- ZrSc5Ru2Pt4 [I4/mmm]: r²SCAN+D3(BJ)+SOC cell volume per atom 17.1 Å³/atom
- AlBaMgZn [F4̄3m], external pressure of 1.5 GPa: HSE06 cell volume per atom 25.2 Å³/atom
- AlGaN₃Sc [P3̄m1]: PET-OMAD-S (machine-learned potential) cell volume per atom 9.6 Å³/atom
- Cl₃Li₇O₂ [I4/mmm], external pressure of 3 GPa: PBEsol cell volume per atom 11.7 Å³/atom